Relaxed structures from a DFT study of these cases, among others:
- the reaction O(surface) + 2 HBr(g) → 2 Br(surface) + H2O(g) on initially bare MgO(100), after replacing 0.7 O per nm² by 2 Br each
- the reaction O(surface) + Br2(g) → 2 Br(surface) + 1/2 O2(g) on initially bare MgO(100), after replacing 0.7 O per nm² by 2 Br each
- the removal of one surface atom as MgBr2(g) on initially bare MgO(100), after replacing 0.7 O per nm² by 2 Br each
- the reaction O(surface) + 2 HBr(g) → 2 Br(surface) + H2O(g) on initially bare MgO(100), after replacing 2.8 O per nm² by 2 Br each
- the reaction O(surface) + Br2(g) → 2 Br(surface) + 1/2 O2(g) on initially bare MgO(100), after replacing 2.8 O per nm² by 2 Br each
- the removal of one surface atom as MgBr2(g) on initially bare MgO(100), after replacing 2.8 O per nm² by 2 Br each
- the reaction O(surface) + 2 HBr(g) → 2 Br(surface) + H2O(g) on initially bare MgO(100), after replacing 5.7 O per nm² by 2 Br each
- the reaction O(surface) + Br2(g) → 2 Br(surface) + 1/2 O2(g) on initially bare MgO(100), after replacing 5.7 O per nm² by 2 Br each

They can include metastable forms and reference structures, such as a clean host or a free molecule. Learned potentials proposed many of the starting structures, and made any amorphous part.

The surface at one coverage (Br2Mg48O47), relaxed in r2SCAN+rVV10 with the first 32 atoms held:
97
Lattice="11.8655 0 0 0 11.8655 0 0 0 24" pbc="T T F"
O 1.464 1.476 2
O 4.431 1.476 2
O 7.397 1.476 2
O 10.364 1.476 2
Mg 2.948 2.96 2.04
Mg 5.915 2.96 2.04
Mg 8.881 2.96 2.04
Mg 11.847 2.96 2.04
O 1.464 4.442 2
O 4.431 4.442 2
O 7.397 4.442 2
O 10.364 4.442 2
Mg 2.948 5.926 2.04
Mg 5.915 5.926 2.04
Mg 8.881 5.926 2.04
Mg 11.847 5.926 2.04
O 1.464 7.408 2
O 4.431 7.408 2
O 7.397 7.408 2
O 10.364 7.408 2
Mg 2.948 8.892 2.04
Mg 5.915 8.892 2.04
Mg 8.881 8.892 2.04
Mg 11.847 8.892 2.04
O 1.464 10.375 2
O 4.431 10.375 2
O 7.397 10.375 2
O 10.364 10.375 2
Mg 2.948 11.859 2.04
Mg 5.915 11.859 2.04
Mg 8.881 11.859 2.04
Mg 11.847 11.859 2.04
Mg 1.444 7.423 3.995
O 8.869 0.008 4.102
O 11.858 0.001 4.108
Mg 1.462 1.469 4.109
Mg 4.438 1.471 4.121
Mg 7.4 1.471 4.113
Mg 10.354 1.468 4.116
O 2.952 2.965 4.119
O 5.915 2.958 4.115
O 8.877 2.96 4.111
O 11.848 2.966 4.116
Mg 1.463 4.439 4.137
Mg 4.452 4.427 4.114
Mg 7.403 4.443 4.12
Mg 10.347 4.433 4.113
O 5.906 5.923 4.121
O 8.884 5.918 4.117
Mg 4.438 7.412 4.144
Mg 7.42 7.425 4.129
O 0.015 8.863 4.144
O 5.901 8.894 4.122
O 8.879 8.892 4.117
Mg 4.446 10.39 4.119
Mg 7.418 10.37 4.134
Mg 10.352 10.365 4.123
O 2.947 11.847 4.128
O 5.91 11.862 4.115
O 0.022 5.94 4.161
O 2.919 5.956 4.178
Mg 10.365 7.439 4.157
O 2.918 8.861 4.184
Mg 1.434 10.358 4.167
O 10.339 10.469 6.127
Mg 2.943 0.015 6.21
Mg 5.929 0 6.209
Mg 11.827 0.017 6.191
O 1.465 1.477 6.228
O 4.429 1.476 6.236
O 7.395 1.482 6.232
O 10.363 1.492 6.224
Mg 2.951 2.926 6.199
Mg 5.932 2.947 6.205
Mg 8.873 2.95 6.203
Mg 11.838 2.928 6.197
O 1.47 4.449 6.229
O 4.467 4.406 6.241
O 7.4 4.442 6.232
O 10.337 4.401 6.234
Mg 11.716 5.8 6.244
Mg 5.955 5.926 6.204
Mg 8.867 5.941 6.212
O 4.421 7.407 6.234
O 7.39 7.404 6.231
O 10.407 7.36 6.176
Mg 5.952 8.899 6.207
O 4.456 10.407 6.244
O 7.38 10.388 6.226
Mg 8.874 11.862 6.212
Mg 3.083 5.796 6.251
Mg 3.063 9.02 6.264
O 1.456 10.355 6.273
Mg 8.857 8.912 6.417
Mg 11.606 9.039 6.544
Br 1.517 7.358 7.735
Br 9.925 9.026 8.867

The surface at one coverage (Br8Mg48O44), relaxed in r2SCAN+rVV10 with the first 32 atoms held:
100
Lattice="11.8655 0 0 0 11.8655 0 0 0 24" pbc="T T F"
O 1.464 1.476 2
O 4.431 1.476 2
O 7.397 1.476 2
O 10.364 1.476 2
Mg 2.948 2.96 2.04
Mg 5.915 2.96 2.04
Mg 8.881 2.96 2.04
Mg 11.847 2.96 2.04
O 1.464 4.442 2
O 4.431 4.442 2
O 7.397 4.442 2
O 10.364 4.442 2
Mg 2.948 5.926 2.04
Mg 5.915 5.926 2.04
Mg 8.881 5.926 2.04
Mg 11.847 5.926 2.04
O 1.464 7.408 2
O 4.431 7.408 2
O 7.397 7.408 2
O 10.364 7.408 2
Mg 2.948 8.892 2.04
Mg 5.915 8.892 2.04
Mg 8.881 8.892 2.04
Mg 11.847 8.892 2.04
O 1.464 10.375 2
O 4.431 10.375 2
O 7.397 10.375 2
O 10.364 10.375 2
Mg 2.948 11.859 2.04
Mg 5.915 11.859 2.04
Mg 8.881 11.859 2.04
Mg 11.847 11.859 2.04
Mg 4.421 1.414 4.026
Mg 1.463 10.445 4.035
O 0.02 11.849 4.043
O 2.961 11.848 4.045
O 5.863 0 4.071
Mg 1.475 1.406 4.099
Mg 7.355 1.444 4.146
O 8.909 2.971 4.137
Mg 4.449 4.444 4.124
Mg 10.361 4.449 4.113
Mg 7.43 4.456 4.114
O 2.946 5.93 4.112
O 5.919 5.935 4.102
O 8.899 5.91 4.121
O 11.831 5.904 4.148
Mg 1.433 7.41 4.138
Mg 4.441 7.412 4.136
Mg 7.424 7.401 4.118
Mg 10.341 7.392 4.148
O 8.875 8.895 4.12
Mg 4.42 10.445 4.072
Mg 7.353 10.406 4.147
O 8.872 11.857 4.106
Mg 10.412 1.434 4.166
O 2.978 2.9 4.236
O 5.872 2.926 4.169
O 11.864 2.945 4.205
Mg 1.446 4.429 4.16
O 0.018 8.926 4.191
O 5.86 8.923 4.162
Mg 10.406 10.406 4.164
O 2.938 8.977 4.269
O 7.432 4.467 6.146
Mg 8.873 11.842 6.116
O 7.406 1.509 6.196
O 10.317 1.467 6.236
Mg 8.866 2.93 6.223
O 1.471 4.431 6.223
O 4.467 4.498 6.194
Mg 2.943 5.924 6.197
Mg 5.946 5.934 6.216
O 1.456 7.396 6.163
O 4.446 7.384 6.234
O 7.392 7.407 6.19
O 10.309 7.377 6.213
Mg 6.028 8.807 6.227
Mg 8.86 8.897 6.23
O 7.385 10.353 6.215
O 10.324 10.364 6.247
Mg 11.761 2.972 6.345
Mg 6.071 3.093 6.257
Mg 2.917 8.64 6.342
Mg 11.671 8.778 6.32
Mg 3.002 3.206 6.356
Mg 0.018 5.955 6.358
Mg 8.828 5.958 6.369
O 10.357 4.433 6.549
Br 1.716 1.062 6.764
Mg 6.544 0.052 7.221
Br 4.345 10.499 7.312
Mg 11.13 0 7.395
Br 4.84 1.971 8.167
Br 0.965 9.944 8.253
Mg 10.443 4.57 8.642
Br 8.632 11.734 8.844
Br 0.405 6.164 9.011
Br 8.279 5.629 9.07
Br 11.412 2.345 9.177

The surface at one coverage (Br16Mg48O40), relaxed in r2SCAN+rVV10 with the first 32 atoms held:
104
Lattice="11.8655 0 0 0 11.8655 0 0 0 24" pbc="T T F"
O 1.464 1.476 2
O 4.431 1.476 2
O 7.397 1.476 2
O 10.364 1.476 2
Mg 2.948 2.96 2.04
Mg 5.915 2.96 2.04
Mg 8.881 2.96 2.04
Mg 11.847 2.96 2.04
O 1.464 4.442 2
O 4.431 4.442 2
O 7.397 4.442 2
O 10.364 4.442 2
Mg 2.948 5.926 2.04
Mg 5.915 5.926 2.04
Mg 8.881 5.926 2.04
Mg 11.847 5.926 2.04
O 1.464 7.408 2
O 4.431 7.408 2
O 7.397 7.408 2
O 10.364 7.408 2
Mg 2.948 8.892 2.04
Mg 5.915 8.892 2.04
Mg 8.881 8.892 2.04
Mg 11.847 8.892 2.04
O 1.464 10.375 2
O 4.431 10.375 2
O 7.397 10.375 2
O 10.364 10.375 2
Mg 2.948 11.859 2.04
Mg 5.915 11.859 2.04
Mg 8.881 11.859 2.04
Mg 11.847 11.859 2.04
Mg 7.404 7.324 4.046
Mg 1.495 7.353 4.037
O 0.014 0.007 4.106
O 8.858 0.007 4.116
Mg 1.51 1.522 4.127
Mg 10.344 1.474 4.128
Mg 4.435 1.578 4.066
O 2.949 2.98 4.079
O 5.907 2.986 4.086
Mg 1.514 4.492 4.098
Mg 4.43 4.455 4.106
Mg 7.351 4.475 4.105
Mg 10.353 4.527 4.128
O 0.018 5.911 4.089
O 2.952 5.911 4.076
O 5.91 5.922 4.099
O 8.85 5.91 4.087
Mg 4.393 7.344 4.125
O 2.951 8.852 4.076
Mg 1.492 10.308 4.119
Mg 7.415 10.366 4.109
Mg 10.378 10.379 4.082
O 2.965 0.043 4.178
O 5.886 0.022 4.195
Mg 7.341 1.526 4.2
O 0.006 2.999 4.241
O 5.916 8.837 4.237
O 0.017 8.86 4.163
O 8.858 8.859 4.159
Mg 4.379 10.34 4.162
O 8.837 2.993 4.309
Mg 10.384 7.315 4.325
O 10.385 1.422 6.15
O 10.385 10.47 6.149
Mg 9.009 9.058 6.209
Mg 11.799 9.054 6.224
O 1.445 10.334 6.173
O 7.443 10.321 6.16
Mg 6.031 11.737 6.248
Mg 2.821 11.797 6.184
Mg 11.806 11.816 6.194
Mg 11.863 2.733 6.252
O 10.42 7.717 6.347
Mg 5.882 9.082 6.269
O 4.418 10.462 6.257
Mg 8.933 11.805 6.256
O 1.354 1.317 6.468
O 7.442 1.26 6.498
Mg 8.857 2.64 6.478
Br 10.294 4.666 6.888
Br 4.23 7.228 6.92
Br 4.44 1.855 6.982
Br 1.948 4.395 7.146
Mg 2.912 9.398 7.145
Br 7.538 7.393 7.527
Br 6.705 4.264 7.574
Mg 2.132 1.805 8.227
Mg 10.443 7.116 8.154
Br 1.138 7.842 8.361
Mg 6.892 1.716 8.46
Br 2.534 11.266 9.04
Br 9.26 1.755 9.159
Br 6.161 10.886 9.204
Br 9.896 9.411 9.457
Mg 1.291 5.125 9.569
Mg 7.521 8.845 9.688
Mg 5.717 4.937 9.89
Br 1.193 2.699 10.328
Br 10.821 5.749 10.275
Br 3.481 5.955 10.503
Br 5.574 2.539 10.56
Br 7.029 6.805 11.084

The surface at one coverage (Br16Mg48O40), relaxed in r2SCAN+rVV10 with the first 32 atoms held:
104
Lattice="11.8655 0 0 0 11.8655 0 0 0 24" pbc="T T F"
O 1.464 1.476 2
O 4.431 1.476 2
O 7.397 1.476 2
O 10.364 1.476 2
Mg 2.948 2.96 2.04
Mg 5.915 2.96 2.04
Mg 8.881 2.96 2.04
Mg 11.847 2.96 2.04
O 1.464 4.442 2
O 4.431 4.442 2
O 7.397 4.442 2
O 10.364 4.442 2
Mg 2.948 5.926 2.04
Mg 5.915 5.926 2.04
Mg 8.881 5.926 2.04
Mg 11.847 5.926 2.04
O 1.464 7.408 2
O 4.431 7.408 2
O 7.397 7.408 2
O 10.364 7.408 2
Mg 2.948 8.892 2.04
Mg 5.915 8.892 2.04
Mg 8.881 8.892 2.04
Mg 11.847 8.892 2.04
O 1.464 10.375 2
O 4.431 10.375 2
O 7.397 10.375 2
O 10.364 10.375 2
Mg 2.948 11.859 2.04
Mg 5.915 11.859 2.04
Mg 8.881 11.859 2.04
Mg 11.847 11.859 2.04
O 11.857 0.003 4.049
Mg 10.45 4.422 4.023
Mg 4.428 10.463 4.035
O 2.956 0.012 4.063
O 5.885 0.023 4.073
Mg 4.364 1.449 4.106
Mg 7.348 1.415 4.131
Mg 1.467 1.478 4.105
O 2.937 2.949 4.078
O 11.841 2.95 4.067
Mg 1.434 4.38 4.117
Mg 7.398 4.453 4.146
O 8.923 5.848 4.143
O 5.894 5.911 4.102
O 11.854 5.876 4.071
Mg 10.391 7.347 4.129
Mg 7.407 7.431 4.079
Mg 4.442 7.457 4.116
O 5.878 8.942 4.13
O 8.925 8.867 4.101
Mg 1.474 10.465 4.089
Mg 10.454 1.458 4.164
Mg 4.348 4.424 4.161
O 2.929 5.92 4.188
Mg 1.42 7.368 4.177
O 0.004 8.913 4.176
O 2.963 8.97 4.241
Mg 7.358 10.392 4.208
Mg 10.406 10.399 4.176
O 8.888 0.025 4.286
O 5.879 2.928 4.282
O 8.912 2.938 4.347
O 7.389 7.367 6.089
O 4.498 7.499 6.15
O 7.386 4.51 6.176
Mg 5.932 6.032 6.195
Mg 8.765 6.035 6.248
Mg 3.043 6.074 6.244
O 10.334 7.312 6.172
Mg 8.876 8.762 6.241
Mg 11.739 8.804 6.207
O 7.491 10.155 6.189
Mg 5.815 3.282 6.313
O 1.461 7.437 6.254
Mg 6.082 8.836 6.279
Mg 8.79 3.131 6.449
Mg 2.971 8.729 6.378
Mg 8.843 11.485 6.399
O 4.476 4.678 6.462
O 10.312 10.161 6.5
Br 1.528 10.791 6.766
Br 10.729 1.459 6.942
Br 1.297 4.212 6.924
Mg 11.806 6.38 7.145
Br 7.14 1.369 7.232
Br 3.725 1.654 7.233
Br 4.658 10.113 8.048
Br 9.904 4.755 8.162
Mg 3.722 4.117 8.31
Mg 11.072 10.683 8.324
Br 11.631 8.229 9.02
Br 3.203 6.627 9.071
Br 7.597 7.866 9.138
Br 6.099 4.341 9.457
Br 8.849 11.241 9.57
Mg 3.121 0.86 9.704
Mg 6.498 10.106 10.01
Mg 5.539 6.733 10.087
Br 0.871 11.677 10.113
Br 2.586 3.201 10.409
Br 5.335 0.4 10.828
Br 5.319 8.562 11.766
